formula; theory; remark; result
film of NbAu2(11-20) (P6/mmm) on PoO2(110) (Fm-3m); r2SCAN+rVV10; this method failed a lab check: work of separation; work of separation 2.13 J/m²
V2AlC(0001) (P63/mmc) contact to CsAuCl3(112) (I4/mmm); r2SCAN+rVV10 with HSE06 band edges; this method failed a lab check: a barrier's change between two metals on one substrate; "electron barrier -0.01 eV; hole barrier 0.85 eV"
film of ZrGe2(001) (Cmcm) on RuAl2(111) (Fddd); r2SCAN+rVV10; this method failed a lab check: work of separation; work of separation 2.12 J/m²
F-43m GaSb(100) on P42/mbc PdSe(001); r2SCAN+rVV10; -; "work of separation 1.68 J/m²; shortest distance across 2.40 Å; interface dipole -0.90 eV"
PdTe(10-10) (P63/mmc) contact to RuIn3(101) (P42/mnm); r2SCAN+rVV10 with HSE06 band edges; this method failed a lab check: a barrier's change between two metals on one substrate; "electron barrier 0.24 eV; hole barrier 0.32 eV"
film of Sb2S3(100) (Pnma) on ZnAl2Se4(100) (I-4); r2SCAN+rVV10; -; "work of separation 0.38 J/m²; shortest distance across 2.24 Å; interface dipole -0.93 eV"
Ru(0001) (P63/mmc) contact to CaIn2P2(0001) (P63/mmc); r2SCAN+rVV10 with HSE06 band edges; this method failed a lab check: a barrier's change between two metals on one substrate; "electron barrier 1.28 eV; hole barrier -0.13 eV"
largely disordered BaTi on amorphous HfO2; r²SCAN; a learned potential made the glass; "work function of the parted electrode 2.506 eV; unrelaxed work of separation 3.021 J/m²"